RPBE//rev-vdW-DF2 gives IrCl(CO)3 adsorbed on Si-terminated IrSi(011) (b < a < c) precovered with 7.6 I nm⁻² (slab cell with a surface area of 1.57 nm²) (remark: a rough estimate, and no saddle) an energy barrier for the molecule to penetrate the adlayer, relative to the gas phase of 3.43 eV. r2SCAN+rVV10//rev-vdW-DF2 gives Si2H6 on the (0001) face of ruthenium precovered by N,N′-dimethylacetamidinate at 3.1 per nm² (1.59 nm² cell, Me-amd: N,N'-dimethylacetamidinate) (remark: a rough estimate, and no saddle) an energy barrier for the molecule to penetrate the adlayer, relative to the gas phase of 0.12 eV.